α-Al2O3 (space group R-3c), Mg on Al's site next to Zn on Al's site, charge +1, spin 3/2, about C1 symmetry, nucleus: O with 3 Al at 1.88 to 2.05 Å, 6.18 Å from the atom with the most spin; DFT-HSE06; isotropic ¹⁷O HFCC: -13.7 MHz; ¹⁷O anisotropic HFCC A_aniso (A∥ = A_iso + 2A_aniso): -35.4 MHz; ¹⁷O CQ: -11.5 MHz; ηQ: 0.24; net unpaired spin inside the atomic Voronoi polyhedron: 0.659 electrons; integrated s spin density inside the atomic PAW sphere: 0.010 electrons
gaseous SnMe3(CH2Ph), name: (benzyl)trimethyltin; G0W0@ωB97X-D3(BJ)//ωB97X-D3(BJ); BE of occupied level 1 (levels counted from the highest, degeneracies grouped): 8.2 eV
aqueous etch step in which water, assisted by NH3, cleaves the Si-Si bond of the Si cluster model SiH2F-SiH3, 1 M etchant, 3 more waters treated explicitly, associative channel; r2SCAN-D4/SMD//B3LYP-D4 (remark: this method missed its lab check; in ωB97M-V/SMD it lies below a neighboring minimum, so is no barrier from that side); free energy of the third activated complex (H transfer) relative to the sum of the individual reactant free energies at 25 °C: 14.8 kJ mol⁻¹
initially unpassivated ruthenium (10-10) surface with chlorine adsorbed to an areal density of 4.4 atoms/nm², removal of one surface atom as RuCl3(g), surface area of 0.92 nm² per cell; r2SCAN+rVV10 (remark: not checked against measurements; an upper bound; its electronic state is in doubt; r2SCAN+rVV10's magnetism here may be an artefact); energy cost of removal at the easiest site found, with any ligands abstracted from the surface: 9.30 eV
rutile GeO2 (space group P42/mnm), S on O's site next to a vacancy of O, in the lowest form on its migration path; DFT-HSE06 (remark: a rival form or path lies close; not checked against measurements); lowest principal value of the elastic dipole tensor for q = +2, EF = E_VBM (positive = expansive): 18.2 eV; middle of the three eigenvalues of the elastic dipole P, charge state q = +2, Fermi level pinned at the VBM, P > 0 for expansion: 23.4 eV; elastic dipole tensor, max. principal value (q = +2, EF at VBM, > 0 for expansion): 31.0 eV
a-InGaZnO4 with 6.9 surface OH sites per nm², band of the antisymmetric Si-O stretch of O bonded to Ga and Si (mixed with the Ga-O stretch of O bonded to Ga and Si; one mode per cell) at the reacting site after the step O-H* + O-SiH3* → (O)2SiH2* + H2 (earlier: SiH3(NiPr2) binds at O-H and loses NiPr2 as HNiPr2), in-plane cell area of 1.2 nm²; r2SCAN+rVV10 (remark: one small patch, and a learned potential made the glass; the product may have lower forms); average length of the bonds undergoing the stretching vibration: 1.630 Å; longitudinal interatomic force constant (Cartesian IFC) of the bond: 26.1 eV/Å²; assigned motion's contribution to the vibrational band: 56 %
amorphous indium gallium oxide with an atomic In:Ga ratio of 1:5, O atom (of those within 4 Å) whose 1s level changes most at an O vacancy (charge 0); r2SCAN with a full core hole (remark: such values missed their lab check; a learned potential made the glass; some sites include a lasting rearrangement of the glass); per-atom defect-induced shift of the O K-edge onset, averaged over the 4 O sites coordinated by 2 Ga: -1.07 eV; per-atom defect-induced shift of the O K-edge onset, averaged over the 15 O sites coordinated by 3 Ga: -0.25 eV; O K-edge XAS onset shift vs. the same atom without the defect (mean of the 11 sites with 1 In and 2 Ga nearest neighbors): -0.31 eV; 32-site average of the O K-edge NEXAFS centroid shift with respect to the same atom in the defect-free cell: -0.02 eV; shift in the centre of gravity of the O K-edge absorption with respect to the same atom in the absence of the defect, minimum across 32 sites: -0.65 eV; change in centroid energy of an atom's O K-edge absorption on introducing the defect, highest of 32 sites: 0.44 eV
cobalt (space group P6_3/mmc), under uniaxial strain perpendicular to (0001), in-plane lattice parameters fixed; DFT-PBEsol; lowest normal-mode frequency of a small supercell at tensile strain ε = 6% (centre-of-mass translations omitted, negative for an unstable mode): 2.97 THz; lowest normal-mode frequency of a small supercell at tensile strain ε = 9% (centre-of-mass translations omitted, negative for an unstable mode): 1.77 THz
an O vacancy near the interface of amorphous SiO2 on β-Ga2O3(010), 2.4 Å into the β-Ga2O3 from interface 1, at a site bonded to 4 Ga; DFT-HSE06 (remark: one site in one model; a metastable level; this method missed its lab check; includes rebonding); vertical level above valence band of β-Ga2O3 (charge +1 to +2): 1.53 eV; ionic relaxation energy in charge state +2 after a vertical transition from charge state +1: 2.17 eV; mass-weighted structural difference between the equilibrium geometries in charge states +2 and +1: 11.7 amu^½ Å
non-crystalline In–Ga–Zn oxide with [In]:[Ga]:[Zn] = 3:2:1, In atom (bonded to 6 O; 3.45 Å from the defect) at an O vacancy holding one H (charge -1; as H on metal; the missing O was bonded to 2 In and 2 Ga; nearest metals Ga at 1.7 Å, Ga at 1.9 Å, In at 2.9 Å, In at 3.4 Å and In at 3.4 Å); DFT-r2SCAN (remark: such values missed their lab check, which had only other elements; a learned potential made the glass; it may ionize in a larger cell; metals trap two of the electrons, and in HSE06 such forms are almost never as stable as charge +1; includes a lasting rearrangement of the glass); ¹¹⁵In quadrupole coupling C_Q (eQV_zz/h): 106 MHz; asymmetry parameter η of the electric field gradient tensor: 0.74
Al monomer on Ag(100); r2SCAN+rVV10 (remark: this method missed its lab check on metal adatoms); atomic adsorption energy with respect to the isolated atom (negative means binding): -3.263 eV
reaction TaH2(NH3)Cp2* → TaH2Cp2* + NH3* on N-terminated ε-TaN(10-11); harmonic transition-state theory on RPBE//rev-vdW-DF2 (remark: an adsorbate's ring lies on the surface, and has nearly left its metal); decadic logarithm of the forward rate coefficient in s⁻¹ at 200 °C: 11.0; decadic logarithm of the forward rate coefficient in s⁻¹ at 300 °C: 11.8; decadic logarithm of the forward rate coefficient in s⁻¹ at 400 °C: 12.3; log10 of the site-normalized backward rate constant in s⁻¹ at unit coverages, 300 °C: 0.8
gas-phase ligand exchange Ir(EtCp)(CO)2 + Al(CH3)3 → Ir(CH3)(CO)2 + Al(EtCp)(CH3)2; ωB97X-D3(BJ); change in entropy from reactants to products at 298 K and 1 bar: 16.3 J/(mol K); ZPE correction to ΔH_rxn: -0.8 kJ mol⁻¹
clean Ir(111), Mo atom (in Cl3Mo; bonded to 3 Cl, and to 3 Ir of the surface) of the adsorbed product of the step MoCl4* → MoCl3* + Cl* (earlier: MoCl5 dissociates at its bond to Cl), adsorbate coverage of 0.98 per nm²; RPBE ΔSCF on r2SCAN+rVV10 geometries (remark: its lab check passed, but had no case like this; its calibration, in a metal, may not carry over; the product may have lower forms; less sure for a transition metal in a compound); EB(Mo 3d5/2) (EF = 0, calibrated to one experimental line): 228.57 eV
bare Pt(111), reaction CoCp(CO)2 → Co(C5H5)(CO)* + CO* (dissociative adsorption), 1.07 nm² cell; RPBE//r2SCAN+rVV10 (remark: r2SCAN+rVV10 missed its lab check on barriers; a structure isn't fully relaxed; its electronic state is in doubt); energy barrier measured from the adsorbed state: 0.36 eV; relative energy of the transition state (zero = separated reactants): -0.51 eV; barrier for the reverse reaction: 0.58 eV
antipolar orthorhombic (Pbca) ZrO2 with Al on 3.12% of the cation sites and H on 1.56% of the anion sites, stress-free, one quasi-random Zr31AlO63H cell; r2SCAN+rVV10; unit-cell volume per cation site: 33.36 Å³
antipolar o-Hf0.5Zr0.5O2 (Pbca) with 3.12% anion-site N doping compensated by V_O on 1.56% of O sites, on a (001) polar-phase template at 0% epitaxial strain, in its own energetically favored orientation, one Hf16Zr16O61N2 quasirandom configuration; HSE06 on r2SCAN+rVV10 geometries (remark: not checked against measurements); energy difference from the polar Pca2_1 film, E − E_film(Pca2_1): -6.9 meV per formula unit
monoclinic zirconia (space group P2_1/c), Y(Zr)-Nb(Zr) complex, spin-1/2 center with charge -1 and roughly C1 symmetry; DFT-HSE06; N↑ − N↓ summed over all Nb atoms: 0.76 electrons; N↑ − N↓ summed over all O atoms: 0.19 electrons; N↑ − N↓ summed over all Y atoms: 0.00 electrons; N↑ − N↓ summed over all Zr atoms: 0.05 electrons
Si dangling bond (backed by two C and one N) with added OH near the interface of nitrided SiO2 on 4H-SiC(11-20), 0.7 Å into the 4H-SiC from interface 2; HISS (remark: one site in one model; the site was built around H, so may be tight; a lower structure may be missing; its depth differs with its charge; not checked against measurements); BE relative to a free OH radical (positive = bound), charge state 0 initial and final: 5.49 eV; binding energy (positive if bound) relative to a free OH radical (Fermi level at the VBM of 4H-SiC): 3.84 eV; binding energy (positive if bound) relative to a free OH radical (Fermi level at mid-gap of 4H-SiC): 5.49 eV; binding energy (positive if bound) relative to a free OH radical (Fermi level at the CBM of 4H-SiC): 5.05 eV
reaction RhCl(CO)2* → RhCl(CO)* + CO* on Si-terminated MnP-type RhSi(011) (axes b < a < c) precovered with 12.6 H per nm², in-plane cell area 1.58 nm²; RPBE//rev-vdW-DF2 (remark: the layer rearranges into a higher form than its reference, and a lower one may exist; it may split as it lands; the barrier may be too high, as the path starts above the reactants' lowest state; the saddle has no imaginary mode on a rigid slab); forward barrier Ea,fwd, referenced to the adsorbed reactant: 1.41 eV
gas-phase dissociative electron attachment e⁻ + MgCp(vinyl) → Mg(vinyl) + Cp⁻; r2SCAN-D4//ωB97X-D3(BJ) (remark: not checked against measurements); thermochemical reaction threshold ΔE(0 K): 1.79 eV
aqueous-phase scission of the silicon–oxygen bond in Si(OSiH3)2(OH)-OH (a molecular model for SiO2) by HF, 1 M etchant, 3 more waters treated explicitly, associative channel; ωB97M-V/C-PCM//B3LYP-D4 (remark: this method missed its lab check); Gibbs free energy change from the isolated reactants to the second transition state (involving 3 H transfers) at 25 °C: 57.6 kJ mol⁻¹; Gibbs energy of the third reaction intermediate (adduct) minus the summed Gibbs energies of the individual reactants at 25 °C: 24.0 kJ mol⁻¹
P(CH3)3 adsorbed on Al/Cu-terminated θ-CuAl2(101); optB88-vdW//rev-vdW-DF2 (remark: the same calculation in rev-vdW-DF2 missed its lab check); adsorption energy (negative values indicate binding): -1.22 eV; reaction energy to form it from the gases CH4, PH3 and H2: 0.12 eV
clean rutile SnO2(110), ordered monolayer of the alcohol C12H26O (R-OH → RO* + H*, R = dodecyl, H* on a surface anion), areal density 2.33 nm⁻², 1-molecule supercell; r2SCAN+rVV10 on rev-vdW-DF2 geometries (remark: this kind of calculation missed its lab check; sensitive to the slab's thickness; such changes were mostly too negative); ΔWF upon coating (vacuum-level offset, band bending not included): -1.27 eV